Computed values

An In substitutional on Pt (In_{Pt}) (site 3 of 3) in trigonal Pt3VSe5Te3 (P3m1, no. 156) (1 in 9) was studied in r2SCAN+D3(BJ), where its DOS within ~0.4 eV of E_F equals 0.416 states/eV per atom, its spin polarization ratio near the Fermi energy equals 37.71 %, its net spin magnetisation per cell equals 4.549 μ_B and its maximum atom-resolved spin moment equals 1.901 μ_B.